Formula & Case & Functional & Remark & −k_B d ln k_des/d(1/T) of the gaseous product at 250 °C [eV] & log10 A (s⁻¹) for desorption of the gaseous product at 250 °C & Decadic logarithm of the rate constant for release of the gaseous product from the surface in s⁻¹ at 250 °C & lg of the reactive collision probability at the surface at 250 °C \\
\hline
a-SiO2 with a surface OH coverage of 4.1 per nm² & reaction O-H* + Zr(NMe2)4 → O-Zr(NMe2)3* + HNMe2 (Zr(NMe2)4 = tetrakis(dimethylamido)zirconium) at a full inhibitor layer of bis(dimethylamino)dimethylsilane (bound by SiMe2(NMe2)2 + H* → SiC4H12N* + C2H7N; 2.1 per nm²), less one molecule per cell,, surface cell area 1.45 nm², p = 10 Pa & transition-state theory on r2SCAN+rVV10 & not checked against measurements; an upper limit; one patch of a glass that a learned potential made; the reference layer relaxed to a lower form; the slab has a lower form; with estimated vibrations & 0.60 & 17.4 & 11.6 & 0.0 \\